First-principles data

anisotropic Eliashberg theory in PBEsol predicts that LiCu3Be2 [P4/mmm] has a superconducting temperature by anisotropic Eliashberg theory of 0.0 K.
anisotropic Eliashberg theory in PBEsol gives B2 ScAl a superconducting temperature by anisotropic Eliashberg theory of 0.0 K.
anisotropic Eliashberg theory in PBEsol gives CaHf2TaHg2 [#123] a superconducting temperature by anisotropic Eliashberg theory of 2.4 K.
anisotropic Eliashberg theory in PBEsol predicts that RaAgAu [#47] has a superconducting temperature by anisotropic Eliashberg theory of 0.0 K.
anisotropic Eliashberg theory in PBEsol gives La2Th [#166] a superconducting temperature by anisotropic Eliashberg theory of 4.2 K.
anisotropic Eliashberg theory in PBEsol gives Ra3BaPt2 [R3m] a superconducting temperature by anisotropic Eliashberg theory of 0.0 K.
anisotropic Eliashberg theory in PBEsol predicts that NbRu2Be [#225] has a superconducting temperature by anisotropic Eliashberg theory of 0.4 K.
anisotropic Eliashberg theory in PBEsol predicts that MgIn2Te3 [Immm] has a superconducting temperature by anisotropic Eliashberg theory of 0.4 K.
anisotropic Eliashberg theory in PBEsol predicts that ruthenium oxide [#136] has a superconducting temperature by anisotropic Eliashberg theory of 24.3 K.
anisotropic Eliashberg theory in PBEsol predicts that TiCuAuZn [#216] has a superconducting temperature by anisotropic Eliashberg theory of 0.5 K.
anisotropic Eliashberg theory in PBEsol gives YPd2Al3 [#191] a superconducting temperature by anisotropic Eliashberg theory of 0.7 K.
anisotropic Eliashberg theory in PBEsol predicts that Th4C3N [#221] has a superconducting temperature by anisotropic Eliashberg theory of 7.7 K.
anisotropic Eliashberg theory in PBEsol gives RaSr4 [#87] a superconducting temperature by anisotropic Eliashberg theory of 0.0 K.
anisotropic Eliashberg theory in PBEsol gives marcasite-type copper diselenide a superconducting temperature by anisotropic Eliashberg theory of 0.9 K. In experiments on CuSe2 (pyrite, Pa-3), the superconducting temperature is 2.4 K (synthesized under high pressure).
anisotropic Eliashberg theory in PBEsol gives LiTi2TcIn2 [#123] a superconducting temperature by anisotropic Eliashberg theory of 2.9 K.
anisotropic Eliashberg theory in PBEsol gives rocksalt MoH a superconducting temperature by anisotropic Eliashberg theory of 10.1 K.
anisotropic Eliashberg theory in PBEsol gives La2Ga2Te [#194] a superconducting temperature by anisotropic Eliashberg theory of 0.0 K.
anisotropic Eliashberg theory in PBEsol predicts that Ba2PdCd [#38] has a superconducting temperature by anisotropic Eliashberg theory of 0.2 K.
anisotropic Eliashberg theory in PBEsol predicts that MgRhBi [F-43m] has a superconducting temperature by anisotropic Eliashberg theory of 0.9 K.
anisotropic Eliashberg theory in PBEsol predicts that LiCoTe2 [#164] has a superconducting temperature by anisotropic Eliashberg theory of 0.0 K.
anisotropic Eliashberg theory in PBEsol predicts that Ba2Sr [Cmmm] has a superconducting temperature by anisotropic Eliashberg theory of 0.0 K.
anisotropic Eliashberg theory in PBEsol gives HfReTc [#74] a superconducting temperature by anisotropic Eliashberg theory of 14.6 K.
anisotropic Eliashberg theory in PBEsol predicts that L12 Mg3In has a superconducting temperature by anisotropic Eliashberg theory of 0.1 K. Experimentally, it has a superconducting temperature of 2.2 K (AuCu3 type).
anisotropic Eliashberg theory in PBEsol predicts that LiSc2Ru [Fm-3m] has a superconducting temperature by anisotropic Eliashberg theory of 0.1 K.